## amorphous phase of Ni54Al36N10, quenched from the melt, started from a ferromagnetic spin configuration
DFT-PBEsol results
remark: a learned potential made the glass
mean site moment size: 0.00 Bohr magnetons
maximum absolute atomic magnetic moment: 0.11 Bohr magnetons

## CoSi in P213, N atoms randomly occupying interstitial sites, 3.1 defects per 100 lattice sites, initialized ferromagnetically
r2SCAN on PBEsol geometries results
remark: this functional tends to overestimate metals' moments
magnetic moment magnitude averaged over atoms: 0.03 Bohr magnetons
largest absolute magnetic moment on any atom: 0.85 Bohr magnetons

## amorphous phase of Co50Ta50, quenched from the melt, started from a ferromagnetic spin configuration
r2SCAN on PBEsol geometries results
remark: some moments ended antiparallel, which may not be the lowest order; this functional tends to overestimate metals' moments; a learned potential made the glass
mean site moment size: 0.26 Bohr magnetons
maximum absolute atomic magnetic moment: 1.58 Bohr magnetons

## amorphous phase of Co35Mo65, quenched from the melt, started from a ferromagnetic spin configuration
r2SCAN on PBEsol geometries results
remark: this functional tends to overestimate metals' moments; a learned potential made the glass
mean site moment size: 0.36 Bohr magnetons
maximum absolute atomic magnetic moment: 1.54 Bohr magnetons

## Al3Ru2 in I4/mmm, chemical (antisite) disorder, long-range order parameter S = 0.50 (S = 1 fully ordered, S = 0 fully random), ferromagnetic starting moments
DFT-PBEsol results
remark: a cell changed shape, which a film might not allow; relaxed without spin
magnetic moment magnitude averaged over atoms: 0.00 Bohr magnetons
largest absolute magnetic moment on any atom: 0.00 Bohr magnetons

## Zr2Si in I4/mcm, randomly distributed Zr vacancies, defect site fraction 6.2/100 overall, 9% on Zr sites, spin-polarized with FM initial guess
LDA on PBEsol geometries results
remark: from only one cell; not fully relaxed; relaxed without spin
magnetic moment magnitude averaged over atoms: 0.00 Bohr magnetons
largest absolute magnetic moment on any atom: 0.00 Bohr magnetons

## CoSi2 in Fm-3m, chemical (antisite) disorder, long-range order parameter S = 0.89 (S = 1 fully ordered, S = 0 fully random), ferromagnetic starting moments
LDA on PBEsol geometries results
magnetic moment magnitude averaged over atoms: 0.01 Bohr magnetons
largest absolute magnetic moment on any atom: 0.62 Bohr magnetons

## NiSi in Pnma, random distribution of V on the Ni sublattice, defect site fraction 12.0/100 overall, 24% on Ni sites, spin-polarized with FM initial guess
LDA on PBEsol geometries results
remark: a cell changed shape, which a film might not allow
magnetic moment magnitude averaged over atoms: 0.00 Bohr magnetons
largest absolute magnetic moment on any atom: 0.08 Bohr magnetons